Simulation summary

crystal & symmetry & system & functional & density of states N(E) averaged over approximately E_F ± 0.4 eV [states/eV per atom] & strain energy [meV/atom] & mean in-plane stress (negative in compression) [GPa] \\
\hline
Pt2CoPdNi4Si4 & Amm2 & +1% biaxial strain in the (001) plane & r²SCAN & 0.355 & 2.338 & 3.002 \\